We ran DFT (PBEsol) on tetragonal (P42/nmc) HfO2 with uncompensated vacancies on 3.12% of the O sites (clamped to the polar phase's (001) plane at 0% biaxial strain, in its own lowest orientation, Hf32O62 cell) (remark: not checked against measurements; the tetragonal cell has distorted in this method) and found that its shortest edge of the pseudocubic cell is 5.014 Å, its middle edge of the pseudocubic cell is 5.074 Å and its longest edge of the pseudocubic cell is 5.227 Å.